| formula | case | method | remark | result |
|---|---|---|---|---|
| Σ21 (541)[-111] symmetric tilt grain boundary in bcc Mo | - | LAK + Landauer transport | the same calculation in r2SCAN missed its lab check | specific resistance 0.774 fΩ m²; ⟨R⟩, average electron reflection probability 46.7 %; Landauer G/A 0.6028 ×10¹⁵ S/m² |
| Σ21 (4-21)[11-2] symmetric tilt grain boundary in fcc Ir | - | PBEsol+SOC + Landauer transport | the same calculation in r2SCAN missed its lab check | specific resistance 0.619 fΩ m²; ⟨R⟩, average electron reflection probability 54.6 %; Landauer G/A 0.8808 ×10¹⁵ S/m² |
| CsCl-type IrAl(110) / NaCl-type TaN(111) (7 atomic planes, Ta-terminated) / CsCl-type IrAl(110) junction | layers named in order from the bottom, domain matching 8:12:8 in surface cells, strain within 3.2%, close-packed rows offset in azimuth by 7° then 7° relative to the preceding layer | PBEsol + Landauer transport | the same calculation in r2SCAN missed its lab check on sharp joins of pure metals; an idealized interface; a layer is distorted or partly rebuilt | specific resistance 21.0 fΩ m²; ⟨R⟩, average electron reflection probability 86.7 %; Landauer G/A 0.04136 ×10¹⁵ S/m² |
| the fcc Rh(111) / 7.1 O atoms per nm² / fcc Rh(111) junction | listed from the bottom up, close-packed rows parallel, the two leads aligned | LAK + Landauer transport | the same calculation in r2SCAN missed its lab check on sharp joins of pure metals; an idealized interface; a lower structure may exist | specific resistance 0.332 fΩ m²; ⟨R⟩, average electron reflection probability 42.4 %; Landauer G/A 1.277 ×10¹⁵ S/m² |
| the Σ5 (001) twist grain boundary in CsCl-type NiAl | - | LAK + Landauer transport | the same calculation in r2SCAN missed its lab check on pure metals' clean boundaries | specific resistance 1.22 fΩ m²; ⟨R⟩, average electron reflection probability 54.5 %; Landauer G/A 0.4462 ×10¹⁵ S/m² |
| the L12 Al3Sc(111) / Si-terminated fluorite CoSi2(111) junction | listed from the bottom up, matched at 3:7 surface cells, strained by up to 0.3%, each crystal's close-packed rows turned from the last one's by 11° | r2SCAN + Landauer transport | this method missed its lab check on sharp joins of pure metals; an idealized interface | specific resistance 1.99 fΩ m²; average interface reflection coefficient for electrons coming from the Al3Sc below 47.7 %; mean interface reflection probability for electrons from the upper CoSi2 65.3 %; Landauer G/A 0.2835 ×10¹⁵ S/m² |
| Ir2Si-terminated MnP-type IrSi(101) / 2.4 O atoms per nm² / Ir2Si-terminated MnP-type IrSi(101) junction | lower layer first, close-packed directions parallel, aligned electrodes | PBEsol + Landauer transport | the same calculation in r2SCAN missed its lab check on sharp joins of pure metals; an idealized interface; may not be converged | specific resistance 5.92 fΩ m²; ⟨R⟩, average electron reflection probability 60.1 %; Landauer G/A 0.1016 ×10¹⁵ S/m² |
| fcc Cu(111) / 1 atomic plane of hcp Ru(0001) / fcc Cu(111) junction | listed from the bottom up, coherent, strained by up to 6.5%, close-packed rows parallel, the two leads aligned | PBEsol + Landauer transport | the same calculation in r2SCAN missed its lab check on sharp joins of pure metals; an idealized interface; its magnetic state is unsure | specific resistance 0.346 fΩ m²; ⟨R⟩, average electron reflection probability 27.9 %; Landauer G/A 0.8046 ×10¹⁵ S/m² |
| the asymmetric 41.0° grain boundary (1 -11 7)/(3 -3 1) (Σ57) in fluorite NiSi2 | - | r2SCAN + Landauer transport | this method missed its lab check on pure metals' clean boundaries | specific resistance 3.70 fΩ m²; mean electron reflection probability for incidence from the (1 -11 7) grain 66.6 %; mean electron reflection probability for incidence from the (3 -3 1) grain 67.4 %; Landauer G/A 0.1809 ×10¹⁵ S/m² |
| hcp Ru(0001) / Ta-terminated CuAl2-type Ta2Si(110) junction | lower crystal first, 13:4 ratio of surface cells, max. strain 1.8%, 15° between close-packed directions of adjacent crystals | PBEsol+SOC + Landauer transport | the same calculation in r2SCAN missed its lab check on sharp joins of pure metals; an idealized interface; may not be converged; a lower structure may exist | specific resistance 4.38 fΩ m²; mean electron reflectivity seen from the lower Ru 90.4 %; mean interface reflection probability for electrons from the upper Ta2Si 46.7 %; Landauer G/A 0.1567 ×10¹⁵ S/m² |
| bcc Mo(110)/C49 HfSi2(001) interface | lower crystal first, 12:3 ratio of surface cells, max. strain 2.9%, 17° between close-packed directions of adjacent crystals | r2SCAN + Landauer transport | this method missed its lab check on sharp joins of pure metals; an idealized interface; may not be converged | specific resistance 3.12 fΩ m²; mean electron reflectivity seen from the lower Mo 82.1 %; mean interface reflection probability for electrons from the upper HfSi2 50.2 %; Landauer G/A 0.2122 ×10¹⁵ S/m² |
| the fcc Cu(111) / Al3W-terminated P6322 Al5W(10-10) junction | listed from the bottom up, matched at 8:1 surface cells, strained by up to 1.9%, each crystal's close-packed rows turned from the last one's by 8° | r2SCAN + Landauer transport | this method missed its lab check on sharp joins of pure metals; an idealized interface; may not be converged | specific resistance 3.03 fΩ m²; mean electron reflectivity seen from the lower Cu 82.3 %; mean interface reflection probability for electrons from the upper Al5W 37.4 %; Landauer G/A 0.1975 ×10¹⁵ S/m² |